Simulation summary

We ran DD-r2SCAN on the complex formed by Ga on the Hf site and the O vacancy (Ga(Hf)–V(O)) in ordered Hf0.5Zr0.5O2 in Pc (on the O sublattice with 2 Hf and 1 Zr neighbours, average bond length 2.11 Å, total magnetization 1 μB for q = 0 and 0 μB for q = -1) (remark: one charge is never the lowest (negative U); the host also self-traps holes; such values missed their lab check) and found that its vertical emission energy if radiative (hole capture at charge -1) is 2.01 eV and its vertical photoionization energy (hole release from charge 0) is 5.41 eV.